[LDA] SnSi3Ge4 (space group P-43m): cell volume per atom = 22 Å³ per atom
[PBEsol+D3(BJ)] Ga₂CS (space group R3m, rhombohedral), neutral missing Ga atom (v_Ga) (3-fold site), periodic cell with 28 atoms (remark: doubtful: the moment doesn't fit the electron count, so bands are partly filled on this k-mesh): cell spin magnetic moment = 1.399 μ_B, highest spin magnetic moment among all atomic sites = 0.206 μ_B